compound & symmetry & theory & remark & magnetic moment [μB per atom] \\
\hline
KCuHfSe$_3$ & P2$_1$/m, monoclinic & DFT (r2SCAN) & - & 0.00 \\
KLiNiSe$_2$ & I$\bar{4}$m2, tetragonal & r²SCAN+rVV10 & - & 0.00 \\
CdThBr$_6$ & P$\bar{3}$1c, trigonal & r²SCAN+D4 & - & 0.00 \\
AcMn$_7$O$_{12}$ & Im$\bar{3}$, cubic & DFT (r2SCAN) & - & 1.40 \\
RbBaNb$_2$S$_6$ & P$\bar{3}$m1, trigonal & DFT (r2SCAN) & - & 0.00 \\
2H-BaMnO3 & P63/mmc & r²SCAN+U & - & 0.00 \\
CrAt3 & P63/mcm & r²SCAN+rVV10 & - & 0.00 \\
NbIrGe & Pnma, orthorhombic & DFT (r2SCAN) & - & 0.00 \\
VCrGeC & P6$_3$mc, hexagonal & DFT (PBE) & - & 0.00 \\
potassium hexachlorotechnetate & Fm$\bar{3}$m, cubic & HSE06+D3 & - & 0.00 \\
Ca2InF7 & Aem2 & DFT (r2SCAN) & - & 0.00 \\
Ba$_4$CaHgBi$_4$ & I222, orthorhombic & DFT (PBEsol) & - & 0.00 \\
CuAuSe$_4$ & P2$_1$/m, monoclinic & DFT (PBE) & - & 0.00 \\
Ca(OH)2·5H2O & P1 & r²SCAN+D3 & - & 0.00 \\
ZnBeS2 & Pna21 & DFT (PBE) & - & 0.00 \\
TlMo2F7 & Fm-3m & r²SCAN+U & - & 0.00 \\
Sr$_2$LuBiO$_6$ & P2$_1$/c, monoclinic & DFT (PBE) & - & 0.00 \\
YLi$_{2}$RbSb$_{2}$ & P-3m1 & r²SCAN+rVV10 & - & 0.00 \\
Mn$_2$CoCuAs$_2$ & I$\bar{4}$2d, tetragonal & DFT (r2SCAN) & - & 1.33 \\
SrHo$_2$O$_4$ & Pnma, orthorhombic & hybrid DFT (HSE06) & 4f moments left out & 0.00 \\
bismuth copper oxytelluride & P4/nmm, tetragonal & hybrid DFT (HSE06) & - & 0.00 \\
Sc$_3$Au$_4$Ga$_2$ & Amm2, orthorhombic & DFT (r2SCAN) & - & 0.00 \\
Ni6Fe3Se4S4 & R3m & DFT (PBE) & - & 0.24 \\
Ba$_3$ZnON$_2$ & P4/mmm, tetragonal & hybrid DFT (HSE06) & - & 0.00 \\
ZnSc$_2$O$_4$ spinel & - & DFT (r2SCAN) & - & 0.00 \\
Sr2CoMnO5 & Pmc21 & DFT (r2SCAN) & - & 0.00 \\
Na$_4$MgCo$_2$O$_7$ & C2, monoclinic & r²SCAN+U & - & 0.00 \\
Tl$_2$BaHgI$_6$ & P2$_1$/m, monoclinic & r²SCAN+rVV10 & - & 0.00 \\
Cu3HgS3 & Pm & DFT (r2SCAN) & - & 0.00 \\
SrCu$_2$P$_4$ & Fddd, orthorhombic & DFT (r2SCAN) & - & 0.00 \\
NiSiP$_4$ & P2$_1$/c, monoclinic & DFT (r2SCAN) & - & 0.00 \\
AgPdCrF$_6$ & P4$_2$nm, tetragonal & r²SCAN+U & - & 0.00 \\